DFT results

At the HSE06 level, LiBe2InTe4 (#121) shows a theoretical E_gap of 2.07 eV. At the r2SCAN+rVV10 level, NaAlGe2Si (#156) shows a theoretical E_gap of 0.00 eV.